First-principles data

| compound | symmetry | case | functional | remark | result |
|---|---|---|---|---|---|
| HfSSe | #10 | +3% biaxial strain in the (100) plane, other dimensions held | PBE+D3(BJ) | - | lowest zone-centre optic mode frequency (negative when imaginary) 52.34 cm⁻¹ |
| HfTi3CN3 | Amm2 | - | r²SCAN | - | electronic density of states near the Fermi level (within about 0.2 eV) 0.339 states/eV per atom |
| In3Na5O4 | #3 | - | PBE | - | cell volume per atom 19.6 A^3/atom |
| Cu2ZnSnS4 | I-42m | -0.8% uniaxial strain along [001] | r²SCAN | - | mean strain normal to the load axis 0.300 % |
| Ge2BiSbTe5 | #8 | - | PBE | doubtful: the gap is so narrow that the bands may be crossed or inverted | theoretical band gap 0.12 eV |
| ScGaZnO4 | R3m | - | PBEsol+D3(BJ) | without LO-TO splitting | top zone-centre optical mode 662 cm⁻¹ |
| Zn2STe | P-4m2 | -2.25% biaxial strain in the (110) plane, other dimensions held | PET-OMAD-S (machine-learned potential) | without LO-TO splitting | top zone-centre optical mode 290 cm⁻¹ |
| ordered Ba0.5Ca0.5ZrO3 | #225 | - | r²SCAN | - | conduction-band effective mass 0.52 mₑ |
| ordered Ge0.75Sn0.25 | #187 | - | GFN1-xTB (tight binding) | - | bulk modulus 65 GPa |
| Cu12AlZnBi2 | #187 | -2.4% uniaxial strain along [11-20], other dimensions held | r²SCAN | - | electronic density of states near the Fermi level (within about 0.4 eV) 0.297 states/eV per atom |
| CsCl-type YRh | - | - | PBEsol | - | Hill-averaged shear modulus G_H 37.86 GPa; Hill-averaged Young's modulus 102.9 GPa; second-order elastic constant C11 166.6 GPa; second-order elastic constant C12 98.19 GPa; second-order elastic constant C44 40.53 GPa; Drude plasma energy ħω_p averaged over directions 4.348 eV |
| Sb2AlP2As | #8 | - | PBE+D3(BJ) | - | density ρ 4.230 g/cc; ⟨d_NN⟩ 2.474 angstrom; unit-cell edge length a 17.43 angstrom; b-axis lattice constant 3.808 angstrom; lattice constant c 9.649 angstrom; β (conventional cell) 92.85 ° |
| LuCu4Al8 | #139 | +1% biaxial strain in the (001) plane | r²SCAN | - | cell volume per atom 15.0 A^3/atom |
| tantalum pentoxide | #59 | -2.25% uniaxial strain along [010] | PBE | - | largest O–ligand distance in the first coordination shell 2.176 angstrom; mean strain normal to the load axis 0.783 % |
| V2MoRu | #225 | at 6 GPa | PBEsol | - | theoretical band gap 0.00 eV |
| Nd2SbO2 | #139 | +1% biaxial strain in the (110) plane | PBE | doubtful: the cell may not be fully relaxed | ⟨σ_∥⟩ (tension positive) 0.912 GPa |